Relaxed structures from a DFT study of SiH2(NHtBu)2 adsorbed on a free monolayer of MoS2, with one top S in 16 missing

They can include metastable forms and reference structures, such as a clean host or a free molecule. Learned potentials proposed many of the starting structures, and made any amorphous part.

A slab (C8H22Mo16N2S31Si), relaxed in r2SCAN+rVV10 with the first atom held:
80
Lattice="12.6927 0 0 -6.3464 10.9922 0 0 0 27" pbc="T T F"
S 1.587 0.916 5.052
S 4.765 6.422 5.046
S 7.898 6.423 5.044
S 6.331 9.178 4.997
S 4.748 0.933 5.102
S 7.916 0.933 5.103
S 11.075 0.915 5.055
S -0.015 3.678 5.08
S 3.166 3.673 5.091
S 6.33 3.673 5.097
S 9.499 3.671 5.09
S -1.601 6.428 5.077
S 1.573 6.428 5.078
S -3.193 9.199 5.051
S -0.014 9.187 5.093
S 3.165 9.199 5.053
Mo -0.015 1.816 6.61
Mo 3.153 1.836 6.646
Mo 9.51 1.837 6.647
Mo -1.606 4.593 6.635
Mo 1.577 4.593 6.636
Mo 4.751 4.606 6.641
Mo 7.913 4.604 6.637
Mo -0.015 7.349 6.636
Mo -3.213 7.359 6.605
Mo 3.186 7.36 6.606
Mo 6.331 7.398 6.56
Mo -4.822 10.064 6.567
Mo -1.613 10.092 6.646
Mo 1.584 10.092 6.647
Mo 4.794 10.063 6.569
Mo 6.332 1.846 6.66
S 7.877 6.502 8.148
S 1.526 0.857 8.162
S 4.734 0.925 8.211
S 7.928 0.925 8.212
S 11.138 0.858 8.165
S -0.015 3.658 8.176
S 3.156 3.683 8.199
S 6.333 3.694 8.2
S 9.506 3.684 8.2
S -1.623 6.44 8.175
S 1.593 6.439 8.175
S 4.787 6.505 8.158
S -3.273 9.171 8.162
S -0.015 9.171 8.2
S 3.245 9.171 8.163
H 7.159 8.629 10.019
H 5.687 9.588 10.174
H 7.54 5.35 10.594
H 5.07 4.704 10.69
C 6.303 8.833 10.667
H -3.493 7.233 10.84
H 5.721 7.914 10.764
H 6.964 3.021 11.052
H -4.234 10.418 11.216
H 0.646 0.413 11.356
N 7.45 5.617 11.565
C 5.104 4.928 11.76
C -5.109 10.622 11.838
H 4.776 5.961 11.9
C 6.761 9.343 12.029
C 6.961 3.287 12.113
Si 8.403 6.946 12.068
H 4.397 4.266 12.266
C 6.527 4.743 12.299
H 4.916 10.418 12.444
H 7.97 3.139 12.503
H 6.281 2.604 12.628
N 7.578 8.318 12.688
H 1.585 0.01 12.802
C 5.536 9.64 12.896
H 4.931 8.74 13.021
H -3.382 6.616 13.199
H -4.817 8.61 13.608
C 6.557 5.099 13.784
H 6.262 6.139 13.94
H 5.842 9.986 13.887
H 7.556 4.955 14.199
H 5.865 4.458 14.332

A slab (C8H22Mo16N2S31Si), relaxed in r2SCAN+rVV10 with the first atom held:
80
Lattice="12.6927 0 0 -6.3464 10.9922 0 0 0 27" pbc="T T F"
S 1.587 0.916 5.052
S 6.33 9.175 5.002
S 4.75 0.934 5.104
S 7.914 0.937 5.104
S 11.074 0.917 5.054
S -0.018 3.679 5.082
S 3.167 3.675 5.093
S 6.333 3.677 5.107
S 9.493 3.677 5.098
S -1.607 6.428 5.083
S 1.571 6.428 5.079
S 4.768 6.422 5.056
S 7.894 6.424 5.06
S -3.194 9.197 5.056
S -0.017 9.187 5.093
S 3.164 9.198 5.051
Mo -0.016 1.817 6.61
Mo 3.153 1.838 6.645
Mo 9.509 1.838 6.65
Mo -1.607 4.593 6.641
Mo 1.575 4.592 6.637
Mo 4.75 4.605 6.648
Mo -0.016 7.349 6.636
Mo -3.217 7.36 6.615
Mo 3.184 7.359 6.608
Mo 6.329 7.401 6.574
Mo -4.824 10.065 6.568
Mo -1.614 10.094 6.649
Mo 1.583 10.094 6.645
Mo 4.791 10.065 6.568
Mo 6.332 1.848 6.665
Mo 7.91 4.608 6.653
S 1.527 0.86 8.159
S 4.732 0.929 8.212
S 7.929 0.924 8.214
S 11.137 0.86 8.163
S -0.015 3.656 8.179
S 3.153 3.68 8.201
S 6.329 3.692 8.215
S 9.508 3.682 8.206
S -1.621 6.441 8.181
S 1.591 6.439 8.176
S 4.78 6.501 8.165
S 7.875 6.508 8.172
S -3.277 9.176 8.166
S -0.012 9.171 8.197
S 3.241 9.173 8.159
H 5.404 8.587 10.13
H 6.325 10.09 10.1
H -1.393 10.002 10.586
H -3.592 10.894 10.615
C 6.088 9.212 10.708
H 7.009 8.654 10.878
H 0.699 1.388 11.076
H -3.2 8.284 11.078
H 10.706 0.301 11.17
H 3.428 9.784 11.172
N -3.693 10.91 11.621
C -1.356 10.247 11.651
C 4.139 10.389 11.742
H 5.299 0.297 11.751
C 5.431 9.612 12.027
C -3.128 8.553 12.136
H -0.601 9.606 12.112
Si 1.189 0.57 12.223
H 4.4 7.717 12.29
C -2.727 10.026 12.289
H -2.392 7.894 12.603
H -4.099 8.377 12.602
H 3.66 10.688 12.678
C 5.105 8.353 12.831
N 6.362 10.443 12.802
H 6.013 7.781 13.028
H 1.421 1.429 13.411
H 6.005 10.639 13.728
H 4.651 8.616 13.79
C -2.665 10.381 13.773
H 3.962 0.434 13.909
H -1.929 9.752 14.276
H -3.631 10.216 14.257

A slab (C8H22Mo16N2S31Si), relaxed in r2SCAN+rVV10 with the first atom held:
80
Lattice="12.6927 0 0 -6.3464 10.9922 0 0 0 27" pbc="T T F"
S 1.587 0.916 5.052
S 6.327 9.177 5.005
S 4.745 0.936 5.11
S 7.907 0.936 5.108
S 11.068 0.918 5.051
S -0.02 3.684 5.08
S 3.165 3.678 5.098
S 6.328 3.679 5.111
S 9.488 3.68 5.099
S -1.609 6.434 5.088
S 1.567 6.433 5.085
S 4.764 6.425 5.059
S 7.891 6.426 5.064
S -3.199 9.199 5.063
S -0.021 9.19 5.102
S 3.157 9.2 5.056
Mo -0.017 1.819 6.603
Mo 9.503 1.841 6.648
Mo -1.612 4.596 6.641
Mo 1.573 4.596 6.639
Mo -3.22 7.363 6.621
Mo -0.02 7.352 6.645
Mo 3.181 7.362 6.613
Mo 6.326 7.403 6.577
Mo -4.829 10.067 6.575
Mo 4.786 10.066 6.568
Mo 3.148 1.84 6.651
Mo 6.327 1.851 6.669
Mo 4.747 4.609 6.653
Mo 7.907 4.609 6.657
Mo -1.619 10.096 6.656
Mo 1.579 10.097 6.654
S 1.518 0.864 8.167
S 4.728 0.93 8.218
S 7.925 0.93 8.217
S 11.133 0.863 8.151
S -0.018 3.656 8.172
S 3.149 3.684 8.206
S 6.326 3.695 8.22
S 9.505 3.682 8.209
S -1.625 6.44 8.185
S 1.589 6.441 8.182
S 4.779 6.507 8.169
S 7.871 6.508 8.175
S -3.281 9.178 8.173
S -0.018 9.175 8.209
S 3.242 9.175 8.167
H 5.588 9.825 10.053
H 7.039 8.858 10.313
H 11.284 1.927 10.548
H 3.347 10.96 10.718
C 6.375 9.591 10.776
H 1.008 2.635 10.891
H -0.946 4.298 10.917
H 4.172 7.995 11.035
H -5.75 10.503 10.97
H 5.616 6.993 11.272
N 11.248 1.732 11.539
C 4.981 7.757 11.73
Si 10.376 0.334 11.995
C 0.851 2.491 11.965
C -1.068 4.1 11.986
C 5.783 9.021 12.061
H 1.182 1.484 12.225
H -2.12 4.242 12.239
C -0.629 2.671 12.318
H 1.478 3.211 12.498
H -0.469 4.831 12.534
H 4.539 7.334 12.635
H 7.576 7.918 12.608
N 4.91 10.022 12.686
C 6.913 8.675 13.033
H 9.369 0.615 13.052
H -5.193 9.566 13.264
H 4.552 9.699 13.574
C -0.833 2.407 13.808
H 6.507 8.281 13.968
H -0.541 1.387 14.065
H 10.815 2.553 14.09
H -0.222 3.095 14.394

A slab (C8H22Mo16N2S31Si), relaxed in r2SCAN+rVV10 with the first atom held:
80
Lattice="12.6927 0 0 -6.3464 10.9922 0 0 0 27" pbc="T T F"
S 1.587 0.916 5.052
S 11.075 0.918 5.049
S 6.332 9.176 5.002
S 4.746 0.934 5.104
S 7.911 0.935 5.101
S -0.015 3.682 5.074
S 3.167 3.675 5.092
S 6.329 3.676 5.103
S 9.492 3.677 5.089
S -1.606 6.434 5.078
S 1.572 6.433 5.078
S 4.766 6.423 5.054
S 7.894 6.425 5.054
S -3.197 9.2 5.056
S -0.018 9.189 5.094
S 3.163 9.198 5.052
Mo -0.013 1.821 6.606
Mo 3.151 1.838 6.647
Mo 9.507 1.84 6.642
Mo -1.608 4.596 6.631
Mo 1.575 4.596 6.633
Mo 4.75 4.606 6.647
Mo 7.91 4.607 6.644
Mo -3.218 7.361 6.611
Mo -0.017 7.351 6.637
Mo 3.185 7.361 6.61
Mo 6.33 7.399 6.571
Mo -4.825 10.068 6.572
Mo -1.615 10.095 6.649
Mo 1.583 10.094 6.645
Mo 4.792 10.065 6.565
Mo 6.33 1.849 6.662
S 1.523 0.863 8.166
S 4.732 0.928 8.212
S 7.928 0.926 8.209
S 11.138 0.864 8.15
S -0.017 3.663 8.17
S 3.151 3.683 8.2
S 6.331 3.693 8.212
S 9.507 3.684 8.196
S -1.623 6.439 8.176
S 1.59 6.44 8.175
S 4.781 6.503 8.165
S 7.877 6.502 8.165
S -3.277 9.175 8.166
S -0.015 9.174 8.201
S 3.245 9.175 8.164
H 6.185 8.327 10.108
H 5.725 10.637 10.319
H 10.059 1.685 10.564
H 0.005 2.093 10.612
H -4.973 8.633 10.931
C 6.672 8.371 11.087
H 8.472 2.113 11.198
H -1.761 3.98 11.184
H 3.985 8.97 11.25
N 6.054 10.706 11.273
C 9.443 1.692 11.467
H 6.618 7.374 11.531
H 9.302 0.659 11.789
H 9.323 4.418 11.781
Si -0.099 1.304 11.872
C 5.984 9.415 11.967
C 10.279 3.967 12.061
C 4.524 9.012 12.2
C 10.092 2.529 12.565
H 1.141 1.43 12.679
H 4.456 8.029 12.674
H -1.955 4.588 12.835
H 4.031 9.744 12.843
N 11.389 1.936 12.929
H -4.94 9.803 13.161
C 6.708 9.521 13.306
H 8.223 2.968 13.581
H -0.94 2.341 13.781
C 9.197 2.527 13.803
H 6.676 8.56 13.823
H 6.233 10.265 13.95
H 9.047 1.507 14.161
H 9.654 3.109 14.609
